r2SCAN ΔSCF on r2SCAN+rVV10 geometries gives a Xe atom (bonded to Pd of the surface) of reacted XeF2 (split into Xe (on Pd) and 2 × F (on Pd)) on clean Pd(111) (coverage 0.95 × 10¹⁴ cm⁻²) (remark: not checked against measurements; other products may be lower) an EB(Xe 3d5/2) + Φ(adsorbate-free surface) − EB(Xe 3d5/2 of Xe bonded to 2 F in gas-phase XeF2) of -4.72 eV, a Xe 3d5/2 binding-energy shift excluding final-state relaxation, with the pre-adsorption surface work function added (reference: Xe bonded to 2 F in gas-phase XeF2) of -2.30 eV and a final-state (FS) term of the Xe 3d5/2 CLS (ref. Xe bound to 2 F in XeF2 gas, adsorbate-free surface WF added) of -2.42 eV. PBEsol ΔSCF on r2SCAN+rVV10 geometries predicts that a Xe atom (no bond to the surface) of reacted XeF2 (split into Xe (with no bond to the surface) and 2 × F (on Ti)) on TiN(111), with a full layer of NH in the places of the next N (coverage 1.08 per nm²) (remark: not checked against measurements; an idealized termination; other products may be lower; the hole is probably overscreened in this small cell) has an EB(Xe 3d5/2) + Φ(adsorbate-free surface) − EB(Xe 3d5/2 of Xe bonded to 2 F in gas-phase XeF2) of -5.28 eV.